With r2SCAN meta-GGA, we obtain for face-centered cubic Pd a density of states at the Fermi energy of 2.275 states/eV per atom and a Fermi velocity averaged over the Fermi surface of 2.749 10⁵ m/s. Calculations on face-centered cubic Sn with DFT (PBE) yield a density of states within about 0.4 eV of the Fermi energy of 0.545 states/eV per atom and an E − E_β-Sn of 21.62 meV/atom. Calculations on ZrGeTe in P4/nmm (-2.4% uniaxial deformation along [001]) with DFT-LDA (remark: without LO-TO splitting) yield a top zone-centre optical mode of 254 cm-1. With DFT (PBE), we obtain for NaLiMn₂S₄ in Pm (-1.5% isotropic strain within the (001) plane) a lattice parameter a of 6.510 Å, a cell length b of 3.828 Å, a c-axis length of 6.905 Å, a density of 2.587 g/cm3, a mean NN distance of 2.302 Å and a minimum first-shell distance around Li of 2.316 Å. Calculations on Si2GeSn in R3m (-0.5% uniaxial strain along [0001]) with GFN1-xTB (tight binding) yield an energy relative to the unstrained structure of 0.225 meV/atom and a uniaxial stress σ (positive in tension) of -0.594 GPa. With r2SCAN meta-GGA, we obtain for half-Heusler TaFeSb in F-43m (remark: without LO-TO splitting) a top zone-centre optical mode of 275 cm-1. Calculations on B-Nb2O5 in C2/c with r2SCAN meta-GGA (remark: doubtful: it includes the strain energy of another functional's geometry) yield a ΔE_f of -2.95 eV/atom. Experimentally, Nb2O5 (phase not stated) has a formation enthalpy of -1939 kJ/mol (298 K). With revPBE, we obtain for Zn₅S₂Se₂Te in R3m (+2.4% isotropic strain within the (101̄0) plane) a theoretical band gap E_g of 0.18 eV.